First-principles data

* cubic Ni6BBi2 [Fm-3m], +1% uniaxial deformation along [110]: PBEsol calculated band gap 0.00 eV
* Zr2InC MAX phase: r2SCAN calculated band gap 0.00 eV